{"formula": "Ta3V", "sg": "Cmcm", "xc": "r2SCAN", "electronic density of states near the Fermi level (within about 0.2 eV) [states/eV per atom]": 1.435}
{"formula": "BeN2OPb3", "sg": "#123", "xc": "mTASK", "electronic density of states near the Fermi level (within about 0.2 eV) [states/eV per atom]": 0.165}
{"formula": "InNiSn", "sg": "P4/nmm", "xc": "SCAN", "electronic density of states near the Fermi level (within about 0.2 eV) [states/eV per atom]": 0.349}
{"formula": "ε-Au3In", "case": "at 9 GPa", "xc": "LDA", "electronic density of states near the Fermi level (within about 0.2 eV) [states/eV per atom]": 0.297}
{"formula": "Ga2InTi", "sg": "#123", "xc": "PBEsol", "electronic density of states near the Fermi level (within about 0.2 eV) [states/eV per atom]": 0.627, "mean Fermi velocity ⟨vF⟩ [10⁵ m/s]": 5.094, "elastic tensor component C11 [GPa]": 100.9, "elastic tensor component C12 [GPa]": 111.7, "elastic tensor component C13 [GPa]": 68.25, "elastic tensor component C33 [GPa]": 157.0}
{"formula": "CoPt3", "sg": "Pm-3m", "case": "+3% biaxial strain in the (001) plane", "xc": "r2SCAN", "remark": "doubtful", "electronic density of states near the Fermi level (within about 0.2 eV) [states/eV per atom]": 0.800, "mean Fermi velocity ⟨vF⟩ [10⁵ m/s]": 4.023, "spin polarisation near the Fermi level [%]": -11.35, "ΔE vs. the undeformed cell [meV per atom]": 22.34, "direction-averaged in-plane stress σip (positive for tension) [GPa]": 7.543}
{"formula": "BaPtSb2", "sg": "P2/m", "case": "on the lattice of BaPtAs2", "xc": "HSE06", "electronic density of states near the Fermi level (within about 0.2 eV) [states/eV per atom]": 0.120}
{"formula": "ordered Si0.5Ge0.375Sn0.125", "sg": "#8", "case": "-3% biaxial strain in the (001) plane, other dimensions held", "xc": "WC", "electronic density of states near the Fermi level (within about 0.2 eV) [states/eV per atom]": 0.060}